First-principles data

When the (11$\bar{2}$0) face of GeSi$_{2}$ (space group P3m1, no. 156) (3.9 Å film, hydrogen-capped) is calculated with hybrid DFT (HSE06), the electron affinity is 2.62 eV.

When the (110) face of GaSb-I (12.8 Å film) is calculated with DFT (LDA), the mean distance to the nearest neighbour is 2.614 Å, the distance between the film's outermost nuclei is 11.27 Å and the shortest distance between two atoms is 2.599 Å.

We ran DFT (PBEsol) on the (110) surface of W2MoSi6 (space group I4/mmm) (6.8 Å film) and found that its surface energy is 2.50 J/m².

We ran DFT (PBEsol) on Sn substituting for Ga (site 1 of 2) in In2GaN3 (space group P3m1) (1 in 6) and found that its lattice constant a is 3.434 Å, its lattice constant c is 16.81 Å, its mean distance from the doped site to its 4 nearest neighbours is 2.141 Å and its change in volume per atom is 2.075 %.

We ran DFT (PBE) on the (100) surface of SrCaTi2O6 (space group I-42m) (5.4 Å film) and found that its electron affinity is 2.41 eV.

When the (100) face of AsGa$_{3}$Sb$_{2}$ (space group I$\bar{4}$m2, no. 119) (6.3 Å film) is calculated with DFT (PBEsol), the surface energy is 0.61 J/m².

When HfN$_{2}$OSi (space group Cm, no. 8) is calculated with DFT (PBE), the volume is 14.5 Å³ per atom.

When the (001) face of strontium silver oxide Sr$_{2}$AgO$_{4}$ (space group I4/mmm, no. 139) (6.2 Å film) is calculated with DFT (PBE), the work function is 4.08 eV.

When ordered Mg$_{0.8}$Zn$_{0.2}$O (space group R$\bar{3}$m, no. 166) is calculated with PBEsol0, the calculated widest gap near the Fermi level is 5.984 eV and the calculated gap between filled and empty levels is 5.984 eV.

When the (111) surface of purple plague (Al2Au) (space group Fm-3m) (10.4 Å film) is calculated with DFT (LDA), the work function is 4.45 eV.

When the (110) face of Li-Pd-Ga compound Li$_{2}$PdGa (space group F$\bar{4}$3m, no. 216) (8.5 Å film) is calculated with DFT (PBE), the density of states within about 0.2 eV of the Fermi level is 0.456 states/eV per atom.

When ordered Sn$_{0.2}$Ge$_{0.8}$ (space group C2/m, no. 12) is calculated with DFT (PBE), the density of states within about 0.4 eV of the Fermi level is 0.060 states/eV per atom.

When GeN$_{4}$Sn$_{2}$ (space group P2$_{1}$/m, no. 11) is calculated with DFT (PBEsol), the mean distance from Sn to its 4 nearest neighbours is 2.027 Å.

We ran HSE06@PBE on the (010) surface of HfZrO4 (space group P21/m) (7.2 Å film) and found that its ionization potential is 7.17 eV.

When V$_{\mathrm{O}}^{0}$ (site 3 of 4) in cadmium zinc oxide CdZn$_{5}$O$_{6}$ (space group R3, no. 146) (24-atom cell) is calculated with DFT (PBEsol), the mean outward shift of the defect site's first shell of neighbours is -0.181 Å and the largest shift of a host atom is 0.304 Å.

When In$_{\mathrm{Zr}}$ in ordered Hf$_{0.75}$Zr$_{0.25}$O$_{2}$ (space group P$\bar{4}$2m, no. 111) (1 in 4) is calculated with DFT (LDA) (remark: doubtful: it includes the strain energy of another functional's geometry), the substitution energy is 8.16 eV.